DFT results

a-InGaZnO4 obtained at a quenching rate of 270 K ps⁻¹, In atom (with a share of the trapped electrons; neighbours O at 2.15, 2.20, 2.20 and 2.24 Å; nearest metal Zn at 2.83 Å; 1.75 Å from the defect) at an O vacancy (charge 0; the missing O was bonded to 1 In and 2 Zn; nearest metals Zn at 1.4 Å, In at 1.7 Å, Zn at 1.8 Å, In at 3.2 Å and Zn at 3.5 Å); r2SCAN ΔSCF (remark: not checked against measurements; a learned potential made the glass; the structure isn't a minimum in HSE06); In 3d binding energy relative to the average for indium in the defect-free film 0.12 eV